Calculated properties

According to r²SCAN-D4//ωB97X-D3(BJ), the gas-phase ion-pair formation e⁻ + Hguan → guan⁺ (rearranged) + H⁻ + e⁻ (parent molecule: N,N'-diisopropyl-N'',N''-dimethylguanidine, guan: the neutral radical of the N,N'-diisopropyl-2-dimethylamidoguanidinato ligand) (remark: not checked against measurements) has a reaction threshold energy from thermochemistry at 0 K of 8.76 eV.

At the PBE0-D3(BJ)//ωB97X-D3(BJ) level, the gas-phase ion-pair formation e⁻ + AlCl3(NHMe2) → AlCl3⁻ + HNMe2⁺ + e⁻ (remark: not checked against measurements) shows a reaction threshold energy from thermochemistry at 0 K of 8.45 eV.

At the r²SCAN-D4//ωB97X-D3(BJ) level, the gas-phase DEA reaction CFClBrI + e⁻ → CFClBr + I⁻ (remark: not checked against measurements) shows a reaction threshold energy from thermochemistry at 0 K of -1.31 eV.

At the r²SCAN-D4//ωB97X-D3(BJ) level, the gas-phase ion-pair formation e⁻ + BHMe2 → BMe2⁺ + H⁻ + e⁻ (remark: not checked against measurements) shows a reaction threshold energy from thermochemistry at 0 K of 9.62 eV.

According to r²SCAN-D4//ωB97X-D3(BJ), the gas-phase dissociative electron attachment e⁻ + ScH(NHMe)2 → Sc(NHMe)2⁻ + H (remark: not checked against measurements) has a reaction threshold energy from thermochemistry at 0 K of 2.59 eV.

According to B2GP-PLYP-D3(BJ)//ωB97X-D3(BJ), I atom elimination from CoOI₂ upon gas-phase electron capture to leave the CoOI⁻ anion (remark: not checked against measurements; a ground state's spin is unsure) has a reaction threshold energy from thermochemistry at 0 K of -1.89 eV.

According to CCSD(T)//ωB97X-D3(BJ), the dissociative (e,2e) reaction of gas-phase GeH leading to H⁺ and atomic Ge (remark: not checked against measurements; an atom's spin-orbit lowering may be too small) has a reaction threshold energy from thermochemistry at 0 K of 16.40 eV.

At the ωB97M-V//ωB97X-D3(BJ) level, the gas-phase ion-pair formation e⁻ + B(CH2SiMe3)Cl2 → B(CH2SiMe3)Cl⁺ + Cl⁻ + e⁻ (remark: not checked against measurements) shows a reaction threshold energy from thermochemistry at 0 K of 7.64 eV.